NH3 adsorbed on α-quartz SiO2(0001) with 9.7 geminal silanols per nm², coverage 0.70 per nm², intact
functional: ωB97M-V//r2SCAN+rVV10
remark: the same calculation in r2SCAN+rVV10 missed its lab check
adsorption energy E$_{ads}$ (negative = exothermic): -0.48 eV